ThGeTe (I4/mmm)
functional: r²SCAN
theoretical density: 8.71 g/cm^3
atomisation energy per atom: 5.16 eV/atom
DOS at the Fermi level: 0.20 per eV per atom
experimental value: ThGeTe (tetragonal): density = 8.97 g/cm³ (powder, X-ray density)

SrMg₂B₃₀C₆N₂₄ (P3̄, no. 147)
functional: r²SCAN
theoretical density: 2.39 g/cm^3
atomisation energy per atom: 6.58 eV/atom

Heusler Ni₂ZnGe
functional: r²SCAN
theoretical density: 8.99 g/cm^3
energy above the convex hull of competing phases: 49 meV atom⁻¹
atomisation energy per atom: 3.87 eV/atom
DOS at the Fermi level: 0.44 per eV per atom

Ta4AsSe (Pmma)
functional: r²SCAN+rVV10
theoretical density: 13.37 g/cm^3
energy above the convex hull of competing phases: 37 meV atom⁻¹
atomisation energy per atom: 7.01 eV/atom
DOS at the Fermi level: 0.33 per eV per atom